Within PBEsol, a substitutional S impurity at the As site (S_As) in GaBPAs (#160) (1 of 7 replaced) is found to have an electronic density of states near the Fermi level (within about 0.4 eV) of 0.192 states/eV per atom. Ti3Nb2N5 (#139) was studied in LDA, where its electronic density of states near the Fermi level (within about 0.4 eV) equals 0.404 states/eV per atom. Ti2WMoS8 (P3m1) was studied in GFN1-xTB (tight binding) (remark: doubtful: it relaxed to a cell whose proportions differ from the given one's by over 8%), where its electronic density of states near the Fermi level (within about 0.4 eV) equals 0.407 states/eV per atom. Within MS2, Sr4Hf4Pb4BiAs (P1) is found to have an electronic density of states near the Fermi level (within about 0.4 eV) of 0.644 states/eV per atom. Within PBE, a substitutional Ga impurity at the Zn site (Ga_Zn) (site 4 of 5) in MnZn5O6 (#156) (dopant: Ga, 20%) is found to have an electronic density of states near the Fermi level (within about 0.4 eV) of 0.096 states/eV per atom, a spin polarisation near the Fermi level of 16.04 %, a total spin moment ms of the cell of 5.005 Bohr magnetons and a largest on-site spin moment of 3.938 Bohr magnetons. Substitutional In (In_Sn) in bct tin (#139) (1 of 32 replaced) was studied in PBEsol, where its electronic density of states near the Fermi level (within about 0.4 eV) equals 0.550 states/eV per atom. Within PBE, CoNiF4 (Cmmm) (remark: doubtful) is found to have an electronic density of states near the Fermi level (within about 0.4 eV) of 0.513 states/eV per atom. Within PBE, a neutral missing vanadium atom (Va_V) in CV2 (#164) ((0001)-oriented, in-plane biaxial strain of +2.25%, supercell size 27 atoms) is found to have an electronic density of states near the Fermi level (within about 0.4 eV) of 0.747 states/eV per atom. A neutral Zr vacancy in ZrN (Cmcm) (under +2.25% of biaxial strain in the (10-10) plane, 32-atom cell) was studied in PBE, where its electronic density of states near the Fermi level (within about 0.4 eV) equals 0.310 states/eV per atom. Within LDA, a neutral Cu interstitial in MoSiC2 (P63mc) (32-atom cell) is found to have an electronic density of states near the Fermi level (within about 0.4 eV) of 0.425 states/eV per atom. Ni4GeSi3 (#6) was studied in r2SCAN, where its electronic density of states near the Fermi level (within about 0.4 eV) equals 0.263 states/eV per atom. L12 Cu3Au was studied in SCAN, where its electronic density of states near the Fermi level (within about 0.4 eV) equals 0.279 states/eV per atom. Within PBEsol, CrWN2 (#164) is found to have an electronic density of states near the Fermi level (within about 0.4 eV) of 0.642 states/eV per atom. CSi3 (#115) was studied in PBEsol, where its electronic density of states near the Fermi level (within about 0.4 eV) equals 0.152 states/eV per atom. HfZr2N3 (#164) was studied in r2SCAN, where its electronic density of states near the Fermi level (within about 0.4 eV) equals 0.320 states/eV per atom. Within r2SCAN+rVV10, TiPt3SSe7 (#6) is found to have an electronic density of states near the Fermi level (within about 0.4 eV) of 0.170 states/eV per atom. Ca2Cu6P5 (#139) was studied in PBEsol, where its electronic density of states near the Fermi level (within about 0.4 eV) equals 0.203 states/eV per atom. TiTaAl2 (#65) was studied in r2SCAN, where its electronic density of states near the Fermi level (within about 0.4 eV) equals 0.558 states/eV per atom. Sn substituting for As in InGaAsSb (R3m) (under +1.5% of biaxial strain in the (0001) plane (on the ordered crystal's own axes), 1 in 7) was studied in LDA, where its electronic density of states near the Fermi level (within about 0.4 eV) equals 0.160 states/eV per atom. TiNb5CrWC4 (#6) was studied in PBEsol, where its electronic density of states near the Fermi level (within about 0.4 eV) equals 0.513 states/eV per atom and its mixing enthalpy with respect to Pm TiNb5W2C4 and Pm TiNb5Cr2C4 equals 8.335 meV per atom. Within PBE, neutral interstitial Ge (Ge_i) in Si4GeC3 (#215) (supercell of 32 atoms) is found to have an electronic density of states near the Fermi level (within about 0.4 eV) of 0.100 states/eV per atom. Within LDA, ScAuGe (#186) (remark: doubtful: the average over energy may be far from the value at the Fermi level itself, and can even change the other way) is found to have an electronic density of states near the Fermi level (within about 0.4 eV) of 0.404 states/eV per atom. A substitutional Sc impurity at the Ti site (Sc_Ti) (next to 10 Pd and 4 Ti) in Ti3Pd5 (#123) (1 of 12 replaced) was studied in AM05, where its electronic density of states near the Fermi level (within about 0.4 eV) equals 0.786 states/eV per atom. An atomically thin sheet of CdNiO2 was studied in PBEsol, where its electronic density of states near the Fermi level (within about 0.4 eV) equals 0.746 states/eV per atom, its spin polarisation near the Fermi level equals -69.86 % and its largest on-site spin moment equals 1.207 Bohr magnetons.